compound, case, functional, remark, anisotropic component (A∥ − A_iso)/2 of the ⁹¹Zr hyperfine tensor [MHz]
monoclinic zirconia, "N–Al complex (N_O–Al_Zr), charge +3, spin 1/2, on the O site with 3 Zr at a mean 2.09 Å, about C1 symmetry, nucleus: Zr with 7 O at 2.03 to 2.40 Å, 3.38 Å from the atom with the most spin", DD-PBE0 on HSE06 geometries, the isotropic part lacks core polarization, -1.11